DFT results

| Crystal | Method | Remark | Thermochemical threshold at 0 K [eV] |
|---|---|---|---|
| the gas-phase dissociative electron attachment e⁻ + WOBr3 → WBr3⁻ + O | PBE0-D3(BJ)//ωB97X-D3(BJ) | not checked against measurements | 4.86 |
| gas-phase dissociative electron attachment e⁻ + SnCl3(OtBu) → SnCl3⁻ + OtBu | PBE0-D3(BJ)//ωB97X-D3(BJ) | not checked against measurements | -1.00 |